How well do first-principles methods describe PrBi (Fm-3m)?

Formation energy: calculated: r2SCAN meta-GGA -1.216 eV/atom; r2SCAN+rVV10 -1.219 eV/atom | expt.: -47.8 kcal/mol, or -1.04 eV/atom (formation enthalpy, NaCl type)